DFT results

Compound & Space group & Method & Mean Cd–neighbor distance (7 nearest neighbors) [angstrom] & Mean Mg–neighbor distance (7 nearest neighbors) [angstrom] \\
\hline
Cd$_{3}$Cs$_{2}$MgNa$_{2}$Sb$_{4}$ & Cm & r²SCAN & 3.101 & 3.062 \\